{"compound": "clean (111) surface of platinum in comparison with amorphous SiO2 bearing 4.1 OH per square nanometer", "system": "initial uptake of tricarbonyl(trimethylenemethane)ruthenium after the inhibitor trimethoxy(propyl)silane (100 Pa; a layer with a one-molecule gap in each cell wherever it stays), precursor pressure of 10 Pa", "method": "transition-state theory on r2SCAN+rVV10 (no better than guessing on published processes)", "remark": "this method missed its lab check on sticking probabilities; first steps on ideal surfaces, not a film's selectivity; one patch of a glass that a learned potential made; the reference surface relaxed to a lower form; the slab has a lower form; this approach missed its lab check on selectivity; uptake on Pt(111) is rough", "log10 of the uptake rate ratio of Pt(111) to SiO2 at 150 °C": 7.6}